Computed values

1. alpha-Al2O3 (R-3c), interstitial Ti: DD-RSH-CAM nearest-neighbor Ti-O distance (charge state +2) 2.01 angstrom, nearest-neighbor Ti-O distance (charge state +1) 2.07 angstrom, nearest-neighbor Ti-O distance (charge state 0) 2.14 angstrom
2. orthorhombic ordered Hf0.5Zr0.5O2 (Cmmm, #65), point defect Ti_i: HSE06 nearest-neighbor Ti-O distance (charge state -2) 2.14 angstrom